Simulation summary

At the PBE level, orthorhombic Y-Sc-Ni compound YScNi (Fmmm) shows a mass density of 4.95 g/cm3, a signed distance to the hull of all other phases (positive above) of 103 meV per atom, a cohesive energy of 4.60 eV per atom and a density of states at the Fermi level of 1.57 per eV per atom. At the r2SCAN level, Ag2SeO4 (Fddd) shows a mass density of 5.77 g/cm3, a signed distance to the hull of all other phases (positive above) of -52 meV per atom and a cohesive energy of 3.32 eV per atom. At the r²SCAN+rVV10 level, orthorhombic rubidium copper bromide RbCu<sub>2</sub>Br<sub>3</sub> (Cmcm) shows a mass density of 4.62 g/cm3, a signed distance to the hull of all other phases (positive above) of 5 meV per atom and a cohesive energy of 3.15 eV per atom. According to r²SCAN+rVV10, matlockite-type bismuthyl bromide has a mass density of 8.08 g/cm3, a signed distance to the hull of all other phases (positive above) of -90 meV per atom and a cohesive energy of 3.59 eV per atom. Experiment gives it a density of 8.082 g/cm³ (tetragonal, E0_1 type). According to r2SCAN, Ti2CP2 (R-3m) has a mass density of 4.12 g/cm3, a signed distance to the hull of all other phases (positive above) of 270 meV per atom, a cohesive energy of 5.53 eV per atom and a density of states at the Fermi level of 0.29 per eV per atom. According to r²SCAN+rVV10, hexagonal rubidium copper telluride RbCuTe (P6<sub>3</sub>/mmc) has a mass density of 5.07 g/cm3, a signed distance to the hull of all other phases (positive above) of 11 meV per atom and a cohesive energy of 3.17 eV per atom. At the r²SCAN+rVV10 level, marcasite-type ruthenium diarsenide (Pnnm) shows a mass density of 8.31 g/cm3, a signed distance to the hull of all other phases (positive above) of -143 meV per atom and a cohesive energy of 4.74 eV per atom. Experimentally, it has a density of 8.364 g/cm³ (loellingite, 298 K). At the r2SCAN level, orthorhombic uranium tungsten boride UWB<sub>4</sub> (Cmmm) shows a mass density of 12.17 g/cm3, a signed distance to the hull of all other phases (positive above) of -17 meV per atom, a cohesive energy of 6.91 eV per atom and a density of states at the Fermi level of 0.38 per eV per atom. According to rev-vdW-DF2, SnI2 (R-3m) has a mass density of 5.05 g/cm3 and a signed distance to the hull of all other phases (positive above) of -260 meV per atom. In the lab, SnI2 (C2/m) shows a density of 5.28 g/cm³ (298 K). According to r2SCAN, 2H-YCuO<sub>2</sub> has a mass density of 5.00 g/cm3, a signed distance to the hull of all other phases (positive above) of 20 meV per atom and a cohesive energy of 6.02 eV per atom. At the r2SCAN level, monoclinic calcium zirconium tantalum nitride Ca<sub>3</sub>Zr<sub>2</sub>Ta<sub>2</sub>N<sub>8</sub> (C2) shows a mass density of 6.36 g/cm3, a signed distance to the hull of all other phases (positive above) of 13 meV per atom and a cohesive energy of 6.37 eV per atom. According to r2SCAN, Fe2P-type Pt<sub>2</sub>Ge has a mass density of 16.55 g/cm3, a signed distance to the hull of all other phases (positive above) of 68 meV per atom, a cohesive energy of 5.44 eV per atom and a density of states at the Fermi level of 0.19 per eV per atom. According to r2SCAN, orthorhombic cesium magnesium indium fluoride CsMgInF<sub>6</sub> (Imma) has a mass density of 4.23 g/cm3, a signed distance to the hull of all other phases (positive above) of -11 meV per atom and a cohesive energy of 4.37 eV per atom. At the r2SCAN level, orthorhombic Li<sub>3</sub>MgAlTe<sub>2</sub>S<sub>2</sub> (Pnma) shows a mass density of 3.17 g/cm3, a signed distance to the hull of all other phases (positive above) of 79 meV per atom and a cohesive energy of 3.49 eV per atom. According to vdW-DF-cx, rhombohedral Sr<sub>3</sub>O(OH)<sub>4</sub> (R-3m) has a mass density of 3.63 g/cm3 and a signed distance to the hull of all other phases (positive above) of 23 meV per atom. At the r²SCAN+rVV10 level, rhombohedral lutetium indium fluoride LuInF<sub>6</sub> (R-3) shows a mass density of 5.62 g/cm3, a signed distance to the hull of all other phases (positive above) of 69 meV per atom and a cohesive energy of 5.15 eV per atom.